Formula & Case & Functional & Remark & Log10 of the equilibrium fractional coverage by the intact molecule, ignoring reactions (250 °C) \\
\hline
bare W(110) & tetrakis(dimethylamido)hafnium adsorbed on a full inhibitor layer of (tert-butyl)(dimethylamino)dimethylsilane (bound by SiMe2(tBu)(NMe2) → SiC8H20N* + ½ H2; 2.0 per nm²), less one molecule per cell,, 1.48 nm² cell, gas at 10 Pa & transition-state theory on optB88-vdW//r2SCAN+rVV10 & not checked against measurements; with estimated vibrations & -9.4 \\